Computed values

According to HSE06 on r2SCAN geometries, a Zn atom (neighbours O at 1.89, 2.00, 2.00 and 2.11 Å; nearest metal Ga at 3.11 Å; 5.13 Å from the defect) at an O vacancy holding one H (charge 0; as H on metal; the missing O was bonded to 3 Ga; nearest metals Ga at 2.2 Å, Ga at 2.3 Å, Ga at 2.4 Å, Ga at 2.7 Å and Zn at 3.0 Å) in amorphous GaZnO_x (Ga/Zn = 2/1) (remark: not checked against measurements; a learned potential made the glass; the isotropic part lacks core polarization; this form is never the stable one in HSE06) has an isotropic ⁶⁷Zn hyperfine coupling of 14.5 MHz, a principal ⁶⁷Zn hyperfine value (smallest in size) of 14.1 MHz, a principal ⁶⁷Zn hyperfine value (middle in size) of 14.3 MHz and a principal ⁶⁷Zn hyperfine value (largest in size) of 15.0 MHz.